DFT results

[HSE06] β-Si3N4 (No. 176), O_N-v_N pair, charge -1, spin 1/2, on the N site with 3 Si at a mean 1.73 Å and the N site with 3 Si at a mean 1.74 Å, about Cs symmetry, nucleus: N with 3 Si at 1.72 to 1.78 Å, 3.28 Å from the atom with the most spin, mean of 2 alike: principal ¹⁴N hyperfine value (smallest in size) = 6.06 MHz, principal ¹⁴N hyperfine value (middle in size) = 6.12 MHz, principal ¹⁴N hyperfine value (largest in size) = 9.28 MHz, core-polarization part of the isotropic ¹⁴N hyperfine coupling = -0.79 MHz
[HSE06] GaN, Ga_N, charge +2, spin 1, about C3v symmetry, nucleus: N with 4 Ga at 1.89 to 2.00 Å, 3.15 Å from the atom with the most spin, mean of 3 alike: principal ¹⁴N hyperfine value (smallest in size) = 1.00 MHz, principal ¹⁴N hyperfine value (middle in size) = 1.03 MHz, principal ¹⁴N hyperfine value (largest in size) = 1.80 MHz, core-polarization part of the isotropic ¹⁴N hyperfine coupling = -0.15 MHz
[HSE06] AlN, v_Al, charge 0, spin 3/2, about C3v symmetry, nucleus: N with 4 Al at 1.88 to 1.90 Å, 2.94 Å from the atom with the most spin, mean of 6 alike: principal ¹⁴N hyperfine value (smallest in size) = 0.24 MHz, principal ¹⁴N hyperfine value (middle in size) = 0.25 MHz, principal ¹⁴N hyperfine value (largest in size) = 2.08 MHz, core-polarization part of the isotropic ¹⁴N hyperfine coupling = -0.55 MHz